* Zn<sub>2</sub>Rh<sub>3</sub>Ta (space group P4/mmm): r²SCAN ΔH<sub>f</sub> -0.56 eV/atom
* MgGaAlTe4 (space group I-4): r2SCAN+rVV10 shifted to the HSE06 gap calculated absorption onset relative to the band gap 0.44 eV, photon energy hν at the 10 per micron onset of direct absorption 2.82 eV, coefficient of direct absorption for 589 nm light 0.00 per μm, theoretical maximum power conversion efficiency of a 0.5 μm thick solar cell from direct absorption 8.7 %
* Ac2CoCuO6 (space group C2/m): r2SCAN+U copper site moment -0.86 Bohr magnetons, cobalt site moment 2.75 Bohr magnetons
* Nb9Pt4Ga (space group I4/mcm): r²SCAN unscreened Drude ħω_p 2.09 eV, smallest principal value of unscreened ħω_p 1.83 eV, lowest plasmon frequency 15.77 eV, LSPR quality factor −ε′/ε″ (λ = 633 nm) 0.13, solar absorptivity of the opaque material 36 %, luminous transmittance of a 10 nm thick film 15 %
* thiospinel Rh<sub>2</sub>CoS<sub>4</sub>: r²SCAN ΔE to next VB (same spin) 0.13 eV
* TaCuBa<sub>2</sub>S<sub>6</sub> (space group P-3m1): r²SCAN N(E<sub>F</sub>) 0.29 per eV per atom
* AuCrS4 (space group P2/m): HSE calculated band-gap energy 0.82 eV
* TaNb14V (space group P4/mmm): r²SCAN V-projected spin moment magnitude from a calculation with spin-orbit coupling 1.77 Bohr magnetons
* Fr4PoS (space group P4/mmm): r2SCAN+rVV10 ⟨q<sub>Bader</sub>⟩(Fr) 0.72 e, ⟨q<sub>Bader</sub>⟩(Po) -1.39 e, ⟨q<sub>Bader</sub>⟩(S) -1.51 e
* La3Cu3Sb4 (space group I-43d): r²SCAN occupation n_5s per Sb atom 1.6, VBM-referenced center of mass of the occupied Sb 5s partial DOS -9.21 eV, occupation n_5p per Sb atom 3.7, VBM-referenced center of mass of the occupied Sb 5p partial DOS -2.39 eV
* In2U3Se6 (space group C2/m): r2SCAN+rVV10 principal EFG component V<sub>zz</sub> at the In site -1.50 ×10²¹ V/m², (V<sub>xx</sub> − V<sub>yy</sub>)/V<sub>zz</sub> at the In site 0.12, magnitude of the In quadrupole coupling constant 28.0 MHz, highest In NQR frequency 4.67 MHz
* C<sub>12</sub>H<sub>16</sub>F<sub>6</sub>N<sub>2</sub>O<sub>4</sub>V<sub>2</sub> (space group P-1): r2SCAN+rVV10 net magnetization 0.00 μ_B/atom
* C<sub>20</sub>H<sub>36</sub>I<sub>2</sub>N<sub>4</sub>NiO<sub>2</sub> (space group P-1): r2SCAN+rVV10 magnitude of the O quadrupole coupling constant 11.7 MHz, highest O NQR frequency 3.15 MHz, principal EFG component V<sub>zz</sub> at the I site 52.6 ×10²¹ V/m², (V<sub>xx</sub> − V<sub>yy</sub>)/V<sub>zz</sub> at the I site 0.31, magnitude of the I quadrupole coupling constant 875 MHz, highest I NQR frequency 258 MHz
* CuPtF6 (space group P-1): r2SCAN shifted to the HSE06 gap index of refraction at 12° to the b-axis for a wavelength of 589 nm 1.83, n(589 nm) at 34° from the a axis 1.85, refractive index (589 nm, 46° from c) 1.90
* NaCu2AcF8 (space group I422): r²SCAN in-plane (ab) hole effective mass 43 m_e
* Ag<sub>3</sub>Pd<sub>12</sub>Cr (space group P4/mmm): r²SCAN ΔH<sub>f</sub> -0.06 eV/atom